First-principles data

PBEsol predicts that MoO6W [Fm-3m] has a ΔH_f of -2.0 eV/atom.
r²SCAN predicts that GaSi [P-1] has an atomic volume of 20 Å^3/atom.
r²SCAN predicts that GeLuMo [Cmcm] has a total magnetic moment per atom of 0.0 Bohr magnetons per atom.
r²SCAN gives CoAs2 [Pa-3] a density ρ of 7.42 g/cm³, an energy above the lowest-energy combination of other phases of 213 meV per atom, an E_coh of 3.55 eV/atom and a density of states at the Fermi energy of 1.02 per eV per atom. In the lab, CoAs2 (P21/c) shows a density of 7.2 g/cm³.
r²SCAN gives Al2S6Sr3 [Pbam] an atomic volume of 25 Å^3/atom.
HSE06 gives BCsH4 [F-43m] a calculated smallest valence-to-conduction band separation at the same k-point of 6.91 eV.
r2SCAN+U gives Cu2NiO3 [C2/m] a modulus of rigidity of 66 GPa and an E of 174 GPa.
r²SCAN gives Ba2IrMgO6 [P63mc] an energy lowering from the most stable collinear to a spiral spin structure of 0.7 meV per magnetic atom.